Relaxed structures from a DFT study of these cases:
- P on Si's site with added H near the interface of HfO2 on Si(001)
- P on Si's site near the interface of HfO2 on Si(001)

They can include metastable forms and reference structures, such as a clean host or a free molecule. Learned potentials proposed many of the starting structures, and made any amorphous part.

A periodic cell (H4Hf39O90PSi103, charge +1), relaxed in HSE06:
237
Lattice="10.8885 0 0 0 10.8885 0 -0.3885 -0.5417 31.6355" pbc="T T T"
O 1.33 9.356 0.191
O 1.183 4.142 0.314
Si 7.636 8.398 0.405
Si 0.163 10.486 0.411
Si 5.368 10.725 0.447
Si 2.403 3.078 0.562
Si 5.831 4.975 0.741
Si 10.866 5.191 0.663
Si 2.39 8.227 0.715
Si 7.443 3.186 0.775
Si 1.231 1.319 1.692
Si 9.326 9.488 1.708
Si 6.53 1.344 1.873
Si 9.301 4.038 1.944
Si 3.974 4.11 1.943
Si 6.69 6.804 1.907
Si 3.927 9.514 1.893
Si 1.133 6.751 1.984
Si 8.012 -0.013 3.124
Si 2.545 0.023 3.186
Si 10.722 2.608 3.153
Si 5.276 8.131 3.236
Si 10.62 8.157 3.212
Si 5.21 2.665 3.302
Si 2.582 5.447 3.281
Si 8.044 5.481 3.304
Si 9.35 1.312 4.549
Si 1.185 4.02 4.534
Si 1.151 9.528 4.525
Si 6.66 9.521 4.532
Si 3.862 1.32 4.641
Si 6.623 4.073 4.581
Si 3.905 6.812 4.628
Si 9.373 6.812 4.665
Si 5.281 -0.042 5.921
Si 10.69 -0.032 5.925
Si 7.999 2.696 5.909
Si 10.751 5.402 5.927
Si 2.509 8.172 5.921
Si 7.976 8.176 5.949
Si 2.51 2.699 5.959
Si 5.261 5.425 5.955
Si 1.145 1.336 7.293
Si 6.63 1.336 7.28
Si 3.89 4.06 7.306
Si 9.364 4.056 7.269
Si 1.192 6.778 7.302
Si 6.622 6.806 7.293
Si 3.9 9.5 7.275
Si 9.34 9.511 7.313
Si 2.533 -0.025 8.609
Si 5.263 2.69 8.643
Si 8.007 5.438 8.602
Si 7.974 -0.019 8.665
Si 10.697 2.705 8.657
Si 2.546 5.421 8.676
Si 5.241 8.139 8.652
Si 10.698 8.132 8.651
Si 6.645 4.09 9.949
Si 3.871 1.323 9.984
Si 9.335 1.351 10.014
Si 1.175 4.054 10.032
Si 3.914 6.771 10.036
Si 9.342 6.763 10.012
Si 1.194 9.503 9.975
Si 6.592 9.506 10.017
Si 10.734 -0.01 11.322
Si 7.994 2.777 11.332
Si 2.539 8.149 11.349
Si 7.932 8.098 11.345
Si 5.189 -0.032 11.369
Si 2.531 2.658 11.381
Si 5.31 5.397 11.364
Si 10.709 5.417 11.39
Si 6.561 1.433 12.601
Si 9.333 9.5 12.577
Si 3.928 4.028 12.7
Si 1.229 6.768 12.71
Si 1.163 1.323 12.771
Si 9.352 4.068 12.773
Si 6.608 6.745 12.786
Si 3.86 9.476 12.769
Si 7.963 0.055 13.809
Si 10.672 8.146 13.951
Si 2.52 -0.031 14.146
Si -0.151 2.728 14.142
P 5.256 2.696 14.082
Si 2.637 5.406 14.085
Si 5.198 8.086 14.123
Si 7.976 5.38 14.164
Si 6.661 9.59 15.136
Si 9.233 1.32 15.289
Si 9.438 6.767 15.41
Si 1.106 9.424 15.422
Si 3.954 1.33 15.49
Si 6.552 4.016 15.544
Si 1.272 4.101 15.479
Si 3.9 6.728 15.612
Si 8.088 8.35 16.432
Si 1.963 7.613 16.637
Si 10.309 10.596 16.556
Si 5.535 -0.002 16.711
Si 7.654 2.295 16.733
Si 0.313 5.865 16.704
Si 2.864 2.969 16.825
Si 5.084 5.202 17.076
O 9.163 9.482 17.18
O 6.608 1.127 17.273
O 6.936 7.678 17.311
O 3.973 4.016 17.495
H 8.305 2.921 17.908
O 4.937 9.946 17.91
O 10.572 0.411 18.012
H 2.182 8.026 18.039
O 2.287 2.223 18.139
O -0.027 5.402 18.204
O 5.711 5.728 18.48
Hf 5.969 7.996 19.052
Hf 9.23 10.222 19.312
Hf 1.004 1.394 19.45
O 7.728 8.96 19.398
O 1.672 10.292 19.528
O 3.908 7.896 19.563
Hf 3.678 10.014 19.7
O 10.582 2.832 19.77
O 8.089 0.889 19.874
O 4.348 1.069 19.941
O 8.587 6.128 19.85
Hf 10.125 4.846 19.969
O 5.998 3.008 20.05
Hf 3.979 3.171 20.285
O 10.113 8.74 20.311
O 2.508 4.561 20.491
Hf 6.851 4.934 20.473
O 5.504 9.714 20.581
O 8.527 3.765 20.67
O 6.526 7.096 20.721
O 10.496 0.374 20.765
Hf 6.261 0.871 20.785
O 2.114 1.992 21.038
O 4.835 5.052 21.074
Hf 3.345 6.618 21.144
Hf 8.387 7.839 21.169
Hf 9.221 1.994 21.386
O 0.358 5.281 21.537
Hf 0.863 9.577 21.475
O 1.532 7.646 21.578
O 2.952 10.074 21.619
O 7.624 9.894 21.879
O 7.323 1.913 22.195
O 4.071 2.872 22.278
Hf 1.663 3.819 22.29
O 4.436 7.676 22.316
O 9.153 6.359 22.418
O -0.211 2.822 22.548
O 6.921 4.936 22.51
O 5.243 0.443 22.638
Hf 3.194 0.851 22.756
Hf 5.708 9.115 22.77
O 3.05 5.444 22.936
O 10.206 8.746 22.855
Hf 0.172 6.773 23.004
O 1.103 -0.228 23.248
O 7.43 7.966 23.231
Hf 5.033 4.542 23.251
O 9.258 0.759 23.385
O 2.044 2.264 23.665
Hf 8.63 9.759 23.715
Hf 7.86 6.014 24.03
Hf 0.222 1.484 24.09
Hf 6.779 1.492 24.111
O 0.878 5.05 24.059
O 1.646 7.735 24.348
O 5.992 3.253 24.428
O 6.694 10.358 24.424
O 3.318 -0.261 24.494
O 5.758 6.002 24.522
O 9.947 6.655 24.841
O 4.994 8.593 24.759
Hf 2.626 6.001 24.956
O 3.687 4.258 25.093
O 8.565 4.425 25.226
Hf 1.671 9.579 25.277
O 0.267 2.862 25.544
O 5.132 1.333 25.595
O 8.882 9.615 25.701
O 0.747 0.406 25.788
O 8.002 1.516 25.762
Hf 10.533 4.805 25.776
O 7.672 7.056 25.842
Hf 4.798 10.272 25.905
Hf 5.698 7.259 26.113
Hf 4.402 3.004 26.408
O 3.676 6.838 26.491
O 1.429 5.667 26.55
Hf 9.434 7.775 26.574
O 0.365 8.719 26.735
O 3.071 9.496 26.788
Hf 7.821 3.29 26.863
O 5.959 4.18 26.916
O 6.242 9.191 27.053
Hf 8.041 -0.136 27.316
O 2.537 2.698 27.349
Hf 0.508 1.829 27.364
O 9.802 3.391 27.361
O 9.917 5.994 27.514
O 4.523 0.312 27.948
O 9.849 0.497 27.865
O 7.128 1.693 28.023
Hf 2.357 6.663 28.125
O 6.137 6.729 28.126
O 8.927 8.907 28.213
O 1.456 0.22 28.553
O 7.846 4.32 28.746
O 3.7 5.282 28.682
Hf -0.047 9.727 28.7
O 4.757 2.942 28.781
Hf 3.143 9.932 28.809
Hf 5.874 4.881 28.898
Hf 10.116 4.628 29.027
O 1.665 8.462 28.997
O 0.557 2.98 29.089
O 6.961 -0.451 29.187
Hf 2.53 3.618 29.168
O 1.229 5.364 29.188
Hf 6.377 8.479 29.185
Hf 5.666 1.157 29.28
O 4.4 8.452 29.256
O 7.487 7.376 30.518
O 10.231 10.244 30.528
O 4.459 -0.016 30.664
O 2.775 2.445 30.768
O 5.378 4.846 30.817
H 7.271 2.299 30.934
O 9.791 5.114 30.921
H 2.654 7.006 31.199
O 6.096 9.037 31.618

A periodic cell (H4Hf39O90PSi103, charge -1), relaxed in HSE06:
237
Lattice="10.8885 0 0 0 10.8885 0 -0.3885 -0.5417 31.6355" pbc="T T T"
O 6.588 9.658 0.078
O 1.423 9.412 0.171
O 1.241 4.185 0.317
Si 7.694 8.438 0.422
Si 0.216 10.5 0.402
Si 2.435 3.089 0.578
Si 5.515 10.828 0.557
Si 5.897 4.986 0.739
Si 0.022 5.223 0.66
Si 2.479 8.286 0.715
Si 7.529 3.216 0.806
Si 1.266 1.341 1.707
Si 9.402 9.503 1.728
Si 4.037 4.122 1.938
Si 6.743 6.83 1.906
Si 4.008 9.576 1.907
Si 6.657 1.406 1.983
Si 9.368 4.08 1.979
Si 1.204 6.794 1.962
Si 8.118 0.01 3.178
Si 2.603 0.058 3.202
Si 10.781 2.641 3.182
Si 5.338 8.168 3.246
Si 10.699 8.182 3.225
Si 5.277 2.717 3.343
Si 2.647 5.479 3.269
Si 8.098 5.523 3.323
Si 1.256 4.058 4.544
Si 1.216 9.56 4.543
Si 9.432 1.343 4.597
Si 6.685 4.123 4.615
Si 3.965 6.844 4.633
Si 6.728 9.549 4.552
Si 3.923 1.361 4.656
Si 9.437 6.848 4.678
Si 5.344 -0.004 5.933
Si 8.058 2.729 5.934
Si 10.813 5.435 5.939
Si 2.572 8.202 5.935
Si 10.769 -0.003 5.961
Si 2.578 2.74 5.978
Si 5.32 5.47 5.98
Si 8.044 8.21 5.97
Si 1.223 1.369 7.315
Si 6.689 1.369 7.306
Si 3.954 4.099 7.332
Si 9.429 4.089 7.284
Si 1.251 6.81 7.32
Si 6.683 6.849 7.313
Si 3.956 9.543 7.283
Si 9.404 9.544 7.339
Si 2.598 0.009 8.639
Si 8.066 5.47 8.613
Si 8.039 0.016 8.691
Si 5.318 2.72 8.671
Si 10.766 2.734 8.665
Si 2.604 5.459 8.699
Si 5.298 8.193 8.657
Si 10.759 8.164 8.677
Si 3.925 1.356 10.024
Si 9.416 1.383 10.03
Si 1.241 4.07 10.047
Si 6.709 4.125 9.963
Si 3.969 6.836 10.039
Si 9.397 6.792 10.03
Si 1.249 9.538 10.007
Si 6.633 9.554 10.036
Si 8.063 2.794 11.331
Si 5.352 5.452 11.343
Si 7.972 8.133 11.344
Si -0.083 0.031 11.369
Si 5.258 0.02 11.414
Si 2.592 2.698 11.427
Si -0.118 5.431 11.391
Si 2.603 8.199 11.384
Si 6.593 1.539 12.628
Si 9.354 9.539 12.58
Si 4.038 4.066 12.698
Si 1.285 6.778 12.708
Si 1.252 1.34 12.847
Si 9.416 4.083 12.777
Si 6.657 6.77 12.783
Si 3.904 9.542 12.82
Si 7.966 0.094 13.807
Si 10.662 8.115 13.906
P 5.233 2.701 14.065
Si 2.691 5.402 14.08
Si 8.013 5.38 14.149
Si 5.236 8.101 14.123
Si -0.111 2.741 14.177
Si 2.555 -0.037 14.276
Si 6.639 9.652 15.145
Si 9.241 1.33 15.308
Si 6.563 4.007 15.431
Si 9.458 6.764 15.37
Si 1.073 9.381 15.35
Si 1.363 4.076 15.503
Si 3.929 6.739 15.615
Si 3.234 0.667 16.438
Si 8.1 8.362 16.379
Si 10.331 10.58 16.53
Si 1.968 7.624 16.608
Si 7.585 2.292 16.693
Si 0.343 5.854 16.666
Si 5.442 -0.046 16.787
Si 2.907 2.921 16.959
Si 5.169 5.184 17.014
O 6.503 1.159 17.232
O 9.162 9.482 17.172
O 7.007 7.615 17.274
O 4.114 3.975 17.46
H 8.211 2.914 17.887
O 10.577 0.39 18.002
H 2.148 8.07 18.007
O 5.203 9.777 18.045
O -0.045 5.399 18.167
O 5.776 5.708 18.448
O 2.339 2.67 18.501
Hf 5.986 7.964 18.968
Hf 9.217 10.197 19.283
Hf 1.024 1.363 19.381
O 7.722 8.923 19.394
O 3.899 7.863 19.544
Hf 3.656 9.982 19.621
O 1.625 10.252 19.572
O 10.56 2.781 19.741
O 8.041 0.846 19.836
O 8.576 6.113 19.845
O 4.271 1.051 19.893
Hf 10.102 4.811 19.905
O 5.913 2.985 20.027
Hf 3.864 3.177 20.156
O 10.092 8.717 20.304
Hf 6.803 4.932 20.4
O 2.442 4.598 20.517
O 8.477 3.734 20.565
O 5.443 9.739 20.627
O 10.466 0.357 20.741
Hf 6.197 0.907 20.725
O 6.498 7.092 20.708
O 4.786 5.049 21.002
O 2.039 1.95 21.052
Hf 3.314 6.606 21.105
Hf 8.351 7.813 21.147
Hf 9.199 1.981 21.305
Hf 0.841 9.556 21.444
O 0.276 5.238 21.522
O 1.488 7.615 21.567
O 2.934 10.064 21.595
O 7.597 9.849 21.875
O 7.312 1.911 22.13
O 3.974 2.89 22.209
Hf 1.624 3.79 22.27
O 4.401 7.646 22.305
O 9.098 6.335 22.424
O -0.267 2.788 22.531
O 6.868 4.935 22.453
O 5.223 0.506 22.616
Hf 3.173 0.869 22.684
Hf 5.661 9.101 22.698
O 3.02 5.423 22.926
O 10.151 8.708 22.855
Hf 0.12 6.739 22.974
Hf 4.99 4.507 23.177
O 7.366 7.938 23.24
O 1.04 -0.289 23.254
O 9.181 0.731 23.4
O 1.995 2.225 23.656
Hf 8.581 9.716 23.69
Hf 6.769 1.478 24.034
O 0.833 5.016 24.035
Hf 7.786 5.988 23.996
Hf 0.17 1.45 24.055
O 5.992 3.232 24.327
O 1.605 7.69 24.333
O 3.284 -0.268 24.448
O 6.61 10.346 24.41
O 5.685 5.963 24.499
O 4.937 8.554 24.732
O 9.899 6.622 24.83
Hf 2.591 5.95 24.917
O 3.637 4.197 25.079
O 8.508 4.395 25.194
Hf 1.625 9.565 25.184
O 0.195 2.825 25.517
O 5.101 1.346 25.574
Hf 10.468 4.77 25.742
O 8.8 9.578 25.689
O 0.708 0.382 25.77
O 7.946 1.489 25.751
O 7.607 6.999 25.848
Hf 4.795 10.264 25.816
Hf 5.631 7.232 26.081
Hf 4.321 2.96 26.417
O 1.373 5.589 26.511
O 3.617 6.776 26.488
Hf 9.378 7.746 26.541
O 0.304 8.705 26.688
O 3.051 9.43 26.696
Hf 7.75 3.27 26.824
O 5.888 4.155 26.885
O 6.186 9.176 27.027
Hf 7.982 -0.135 27.277
Hf 0.44 1.799 27.332
O 2.453 2.663 27.348
O 9.733 3.357 27.337
O 9.877 5.965 27.498
O 9.8 0.455 27.848
O 4.454 0.31 27.919
O 7.104 1.703 28.021
Hf 2.244 6.572 28.073
O 6.022 6.734 28.136
O 8.876 8.863 28.201
O 1.406 0.172 28.519
Hf 3.065 9.864 28.635
O 7.786 4.333 28.714
O 3.613 5.251 28.708
Hf -0.112 9.685 28.667
O 4.687 2.931 28.754
Hf 5.798 4.865 28.868
O 1.624 8.385 28.919
Hf 10.024 4.587 29.009
O 6.94 -0.448 29.133
O 0.471 2.927 29.084
Hf 2.443 3.571 29.171
O 1.142 5.302 29.173
Hf 6.378 8.489 29.165
Hf 5.611 1.142 29.255
O 4.433 8.633 29.386
O 7.493 7.423 30.525
O 10.24 10.206 30.52
O 4.691 0.216 30.848
O 2.745 2.411 30.759
O 5.413 4.827 30.807
O 9.785 5.085 30.921
H 7.374 2.298 30.985
H 2.738 7.059 31.199

A periodic cell (H4Hf39O90PSi103, net moment 1 μB), relaxed in HSE06:
237
Lattice="10.8885 0 0 0 10.8885 0 -0.3885 -0.5417 31.6355" pbc="T T T"
O 1.341 9.357 0.188
O 1.19 4.146 0.312
Si 7.641 8.402 0.407
Si 0.171 10.486 0.41
Si 5.379 10.734 0.454
Si 2.408 3.08 0.567
Si 5.839 4.976 0.741
Si 10.871 5.194 0.664
Si 2.399 8.231 0.724
Si 7.449 3.187 0.782
Si 1.236 1.32 1.698
Si 9.334 9.49 1.713
Si 6.539 1.347 1.888
Si 3.981 4.112 1.947
Si 6.695 6.806 1.909
Si 3.936 9.52 1.9
Si 9.309 4.041 1.951
Si 1.139 6.753 1.99
Si 8.021 -0.013 3.137
Si 2.551 0.025 3.196
Si 10.728 2.611 3.164
Si 5.283 8.134 3.245
Si 10.627 8.159 3.223
Si 5.216 2.668 3.315
Si 2.589 5.448 3.29
Si 8.049 5.484 3.312
Si 1.193 4.021 4.548
Si 1.159 9.53 4.539
Si 6.668 9.521 4.547
Si 9.358 1.313 4.564
Si 6.631 4.076 4.595
Si 3.913 6.813 4.64
Si 3.869 1.323 4.654
Si 9.379 6.813 4.677
Si 5.288 -0.04 5.936
Si 10.7 -0.03 5.944
Si 8.007 2.698 5.925
Si 10.757 5.403 5.943
Si 2.519 8.174 5.938
Si 2.518 2.7 5.977
Si 5.269 5.427 5.973
Si 7.984 8.176 5.967
Si 1.155 1.336 7.316
Si 6.637 1.337 7.298
Si 3.899 4.061 7.326
Si 9.372 4.056 7.29
Si 1.201 6.778 7.32
Si 6.631 6.806 7.315
Si 3.909 9.501 7.295
Si 9.348 9.512 7.332
Si 2.543 -0.025 8.633
Si 8.017 5.437 8.626
Si 7.981 -0.017 8.684
Si 5.271 2.69 8.664
Si 10.704 2.705 8.681
Si 2.554 5.422 8.695
Si 5.251 8.141 8.675
Si 10.707 8.132 8.67
Si 3.881 1.323 10.01
Si 9.338 1.351 10.038
Si 6.653 4.089 9.974
Si 9.355 6.763 10.036
Si 1.203 9.501 9.999
Si 6.6 9.511 10.041
Si 1.186 4.055 10.054
Si 3.922 6.77 10.058
Si 10.739 -0.013 11.337
Si 5.203 -0.027 11.389
Si 2.542 2.664 11.399
Si 7.997 2.77 11.355
Si 5.312 5.395 11.382
Si 10.725 5.421 11.411
Si 2.545 8.143 11.37
Si 7.946 8.102 11.36
Si 6.574 1.425 12.635
Si 9.35 9.492 12.597
Si 3.928 4.037 12.728
Si 1.245 6.761 12.743
Si 1.173 1.322 12.78
Si 9.362 4.067 12.784
Si 6.619 6.744 12.794
Si 3.868 9.478 12.781
Si 7.98 0.048 13.788
Si 10.683 8.142 13.936
Si -0.139 2.728 14.146
P 5.255 2.696 14.078
Si 2.65 5.403 14.086
Si 5.209 8.084 14.125
Si 2.527 -0.03 14.15
Si 7.985 5.38 14.164
Si 6.671 9.601 15.123
Si 9.233 1.316 15.274
Si 9.453 6.771 15.397
Si 1.107 9.423 15.41
Si 3.965 1.329 15.495
Si 6.551 4.012 15.531
Si 1.289 4.103 15.482
Si 3.913 6.718 15.611
Si 8.101 8.355 16.4
Si 10.313 10.598 16.528
Si 1.97 7.612 16.612
Si 5.549 -0.002 16.698
Si 7.654 2.29 16.706
Si 0.323 5.872 16.682
Si 2.887 2.977 16.825
Si 5.102 5.196 17.064
O 9.169 9.487 17.175
O 6.614 1.127 17.281
O 6.966 7.677 17.304
O 3.999 4.012 17.53
H 8.311 2.922 17.877
O 4.961 9.939 17.912
O 10.583 0.413 17.995
H 2.187 8.032 18.014
O 2.32 2.252 18.169
O -0.028 5.41 18.19
O 5.738 5.73 18.472
Hf 5.976 8.002 19.015
Hf 9.232 10.224 19.283
Hf 1.001 1.393 19.421
O 7.722 8.974 19.396
O 1.675 10.295 19.522
O 3.913 7.898 19.554
Hf 3.682 10.011 19.68
O 10.584 2.835 19.761
O 8.59 6.142 19.847
O 8.09 0.888 19.864
O 4.337 1.07 19.935
Hf 10.127 4.853 19.94
O 5.983 3.009 20.04
Hf 3.959 3.175 20.225
O 10.109 8.747 20.299
Hf 6.841 4.947 20.434
O 2.495 4.567 20.472
O 8.517 3.771 20.63
O 5.495 9.727 20.587
O 6.522 7.108 20.701
O 10.494 0.378 20.75
Hf 6.256 0.887 20.765
O 2.101 1.99 21.026
O 4.825 5.059 21.042
Hf 3.345 6.623 21.122
Hf 8.38 7.842 21.152
Hf 9.221 2.005 21.355
O 0.349 5.28 21.525
Hf 0.86 9.583 21.458
O 1.526 7.65 21.566
O 2.95 10.078 21.609
O 7.612 9.9 21.881
O 7.328 1.925 22.175
O 4.049 2.889 22.241
Hf 1.663 3.816 22.266
O 4.432 7.675 22.305
O 9.147 6.365 22.414
O -0.217 2.822 22.538
O 6.911 4.951 22.482
O 5.246 0.469 22.629
Hf 3.197 0.867 22.725
Hf 5.7 9.122 22.748
O 10.198 8.748 22.845
O 3.046 5.445 22.92
Hf 0.167 6.773 22.988
O 1.093 -0.235 23.242
Hf 5.028 4.541 23.216
O 7.418 7.966 23.223
O 9.244 0.761 23.386
O 2.04 2.263 23.652
Hf 8.623 9.757 23.702
O 0.874 5.051 24.047
Hf 7.848 6.015 24.012
Hf 0.217 1.484 24.073
Hf 6.783 1.495 24.086
O 1.645 7.734 24.337
O 5.992 3.252 24.387
O 6.677 10.362 24.42
O 3.32 -0.253 24.475
O 5.748 5.996 24.509
O 4.985 8.589 24.748
O 9.944 6.655 24.832
Hf 2.623 5.997 24.937
O 3.68 4.252 25.08
O 8.557 4.425 25.215
Hf 1.673 9.586 25.251
O 0.259 2.861 25.532
O 5.132 1.344 25.588
O 8.867 9.614 25.693
O 0.747 0.41 25.777
O 7.993 1.517 25.756
Hf 10.525 4.805 25.762
O 7.665 7.052 25.832
Hf 4.804 10.277 25.881
Hf 5.691 7.257 26.099
Hf 4.389 3.003 26.4
O 1.424 5.661 26.536
O 3.67 6.83 26.482
Hf 9.43 7.776 26.559
O 0.359 8.724 26.717
O 3.073 9.496 26.767
Hf 7.815 3.287 26.852
O 5.952 4.173 26.904
O 6.237 9.191 27.043
Hf 8.034 -0.135 27.305
O 2.527 2.696 27.345
Hf 0.5 1.828 27.351
O 9.795 3.389 27.351
O 9.913 5.994 27.505
O 4.521 0.314 27.937
O 9.846 0.493 27.855
O 7.131 1.695 28.024
Hf 2.346 6.652 28.108
O 6.126 6.728 28.119
O 8.924 8.903 28.204
O 1.453 0.216 28.542
O 7.841 4.324 28.736
O 3.691 5.277 28.678
Hf -0.051 9.724 28.689
O 4.75 2.94 28.776
Hf 3.14 9.926 28.779
Hf 5.865 4.877 28.891
Hf 10.106 4.625 29.019
O 1.664 8.454 28.975
O 0.547 2.975 29.081
O 6.96 -0.452 29.175
Hf 2.519 3.613 29.166
O 1.22 5.357 29.177
Hf 6.379 8.478 29.179
Hf 5.662 1.155 29.275
O 4.405 8.467 29.26
O 7.488 7.382 30.517
O 10.24 10.236 30.522
O 4.479 0.001 30.672
O 2.77 2.445 30.767
O 5.387 4.842 30.812
H 7.27 2.294 30.941
O 9.795 5.108 30.916
H 2.661 7.009 31.207
O 6.104 9.044 31.62

A periodic cell (H5Hf39O90PSi103), relaxed in r2SCAN:
238
Lattice="10.8885 0 0 0 10.8885 0 -0.3885 -0.5417 31.6355" pbc="T T T"
O 1.337 9.34 0.155
O 1.202 4.139 0.268
Si 7.643 8.371 0.376
Si 0.168 10.47 0.4
Si 5.364 10.702 0.424
Si 2.415 3.062 0.535
Si 10.879 5.178 0.649
Si 7.456 3.169 0.727
Si 5.837 4.962 0.719
Si 2.401 8.21 0.681
Si 1.245 1.303 1.675
Si 9.333 9.465 1.688
Si 6.545 1.326 1.833
Si 9.314 4.013 1.921
Si 3.985 4.091 1.923
Si 6.705 6.783 1.891
Si 3.936 9.489 1.875
Si 1.151 6.736 1.964
Si 8.021 -0.029 3.103
Si 10.736 2.591 3.143
Si 2.561 0.004 3.173
Si 5.292 8.113 3.225
Si 10.637 8.14 3.196
Si 5.23 2.643 3.278
Si 2.598 5.43 3.266
Si 8.061 5.458 3.291
Si 9.362 1.291 4.536
Si 1.204 4.004 4.527
Si 1.166 9.509 4.517
Si 6.675 9.508 4.522
Si 3.887 1.302 4.626
Si 6.64 4.048 4.571
Si 3.923 6.789 4.619
Si 9.394 6.791 4.651
Si 5.301 -0.056 5.923
Si 10.705 -0.049 5.917
Si 8.018 2.676 5.91
Si 5.279 5.399 5.949
Si 10.773 5.387 5.926
Si 2.529 8.152 5.917
Si 7.997 8.16 5.936
Si 2.539 2.683 5.951
Si 1.169 1.318 7.279
Si 6.649 1.32 7.293
Si 3.915 4.038 7.318
Si 9.386 4.042 7.269
Si 1.215 6.76 7.309
Si 6.644 6.785 7.276
Si 3.917 9.482 7.275
Si 9.361 9.492 7.312
Si 2.548 -0.038 8.607
Si 8.03 5.43 8.601
Si 5.263 8.109 8.642
Si 8 -0.041 8.676
Si 5.288 2.674 8.67
Si 10.732 2.69 8.651
Si 2.569 5.406 8.692
Si 10.72 8.119 8.662
Si 3.884 1.291 9.995
Si 9.389 1.328 10.012
Si 6.688 4.087 9.961
Si 9.367 6.749 10.027
Si 1.218 9.489 9.991
Si 6.622 9.454 10.012
Si 1.194 4.037 10.053
Si 3.939 6.761 10.055
Si 5.219 -0.095 11.341
Si -0.127 -0.028 11.347
Si 8.065 2.757 11.313
Si 2.557 2.643 11.4
Si 5.34 5.388 11.381
Si 10.733 5.409 11.412
Si 2.559 8.138 11.371
Si 7.967 8.085 11.369
H 5.319 2.622 11.781
Si 6.405 1.591 12.464
Si 9.315 9.536 12.614
Si 4.025 3.95 12.707
Si 1.256 6.754 12.739
Si 1.184 1.324 12.797
Si 9.375 4.054 12.792
Si 6.624 6.742 12.811
Si 3.887 9.471 12.783
Si 7.888 0.153 13.731
Si 10.682 8.159 13.952
Si 2.685 5.38 14.077
Si 2.556 -0.018 14.178
Si -0.132 2.726 14.182
Si 7.987 5.365 14.195
Si 5.222 8.094 14.155
P 5.27 2.712 14.26
Si 6.687 9.636 15.124
Si 9.207 1.315 15.275
Si 9.451 6.777 15.416
Si 1.118 9.439 15.433
Si 1.303 4.116 15.51
Si 3.955 1.335 15.601
Si 3.907 6.734 15.636
Si 6.583 4.03 15.651
Si 8.094 8.368 16.421
Si 10.308 -0.269 16.548
Si 0.327 5.883 16.721
Si 1.973 7.632 16.662
Si 5.566 -0.011 16.754
Si 7.691 2.284 16.797
Si 2.881 3.002 16.904
Si 5.112 5.234 17.121
O 9.171 9.494 17.195
O 6.645 1.107 17.349
O 6.953 7.682 17.316
O 4.006 4.045 17.591
O 10.573 0.443 18.014
H 8.381 2.87 17.972
O 4.986 9.906 17.956
H 2.164 8.06 18.066
O -0.018 5.422 18.231
O 2.335 2.326 18.285
O 5.73 5.776 18.537
Hf 5.967 8.013 19.038
Hf 9.22 10.239 19.303
O 7.711 8.99 19.404
Hf 0.98 1.404 19.463
O 1.66 10.302 19.537
O 3.9 7.898 19.578
Hf 3.665 10.009 19.703
O 10.563 2.848 19.785
O 8.568 6.158 19.844
O 8.076 0.907 19.881
O 4.321 1.071 19.929
O 5.967 3.025 20.028
Hf 10.106 4.868 19.973
Hf 3.933 3.178 20.21
O 10.108 8.752 20.299
Hf 6.823 4.967 20.45
O 2.473 4.567 20.484
O 5.482 9.735 20.614
O 8.495 3.785 20.66
O 10.476 0.386 20.782
Hf 6.238 0.904 20.771
O 6.512 7.14 20.75
O 2.077 1.978 21.068
O 4.807 5.07 21.053
Hf 3.329 6.627 21.137
Hf 8.379 7.862 21.173
Hf 9.2 2.017 21.384
O 0.341 5.288 21.546
Hf 0.849 9.589 21.476
O 1.513 7.656 21.578
O 2.942 10.079 21.632
O 7.618 9.907 21.884
O 7.3 1.95 22.183
O 4.041 2.889 22.241
Hf 1.655 3.82 22.286
O 4.412 7.68 22.329
O 9.133 6.36 22.415
O 6.895 4.953 22.497
O 5.236 0.476 22.641
O -0.231 2.836 22.559
Hf 3.191 0.876 22.745
O 10.177 8.748 22.847
Hf 5.695 9.123 22.752
O 3.029 5.446 22.934
Hf 0.156 6.777 23.001
Hf 5.011 4.541 23.225
O 7.413 7.976 23.247
O 1.068 -0.233 23.26
O 9.216 0.783 23.398
O 2.034 2.27 23.682
Hf 8.616 9.769 23.718
Hf 7.835 6.021 24.019
Hf 0.204 1.492 24.091
Hf 6.782 1.5 24.097
O 0.86 5.053 24.062
O 1.634 7.744 24.345
O 5.979 3.258 24.404
O 6.672 10.367 24.429
O 3.3 -0.24 24.493
O 5.726 6.005 24.514
O 9.933 6.669 24.84
O 4.967 8.602 24.754
Hf 2.615 6.007 24.952
O 3.663 4.255 25.092
O 8.546 4.431 25.215
Hf 1.658 9.589 25.27
O 0.251 2.873 25.543
O 5.129 1.346 25.597
O 8.863 9.628 25.707
O 0.725 0.412 25.796
O 7.995 1.526 25.766
Hf 10.517 4.817 25.771
O 7.652 7.056 25.843
Hf 4.783 10.285 25.898
Hf 5.676 7.268 26.099
Hf 4.386 3.008 26.408
O 3.662 6.845 26.491
O 1.412 5.675 26.55
Hf 9.411 7.783 26.575
O 0.35 8.72 26.732
O 3.054 9.5 26.788
Hf 7.803 3.298 26.853
O 5.944 4.198 26.897
O 6.231 9.209 27.051
Hf 8.013 -0.125 27.315
O 2.513 2.705 27.344
Hf 0.484 1.837 27.364
O 9.78 3.394 27.361
O 9.894 6.004 27.513
O 4.498 0.331 27.944
O 9.823 0.508 27.868
O 7.1 1.709 28.022
Hf 2.343 6.681 28.125
O 6.122 6.741 28.112
O 8.9 8.91 28.218
O 1.439 0.231 28.552
O 7.831 4.333 28.745
O 3.682 5.297 28.681
Hf -0.066 9.732 28.693
O 4.739 2.96 28.764
Hf 3.128 9.941 28.815
Hf 5.863 4.898 28.884
Hf 10.097 4.637 29.024
O 1.644 8.474 29.002
O 0.537 2.986 29.095
O 6.939 -0.437 29.193
Hf 2.513 3.628 29.159
O 1.207 5.379 29.185
O 4.378 8.443 29.236
Hf 6.364 8.485 29.182
Hf 5.64 1.174 29.283
O 7.491 7.35 30.483
O 10.217 10.242 30.52
O 4.429 -0.038 30.645
O 2.788 2.424 30.735
O 5.366 4.861 30.8
H 7.276 2.291 30.881
O 9.778 5.117 30.92
H 2.666 6.991 31.16
O 6.091 9.01 31.57
